Computed values

DFT-PBEsol gives MgPb₄Se₅ (No. 160) a me* of 0.76 m_0. PET-MAD-S 1.6 (machine-learned potential) predicts that CsMgBeF₅ (No. 1) has an incompressibility of 16 GPa. evGW0@r²SCAN predicts that Cd₃S₂Se (No. 36) has a computed Eg^dir of 2.153 eV. DFT (LDA) predicts that PbLa₂SnO₆ (No. 146) (remark: without LO-TO splitting) has an ω_max(Γ) of 561 cm⁻¹.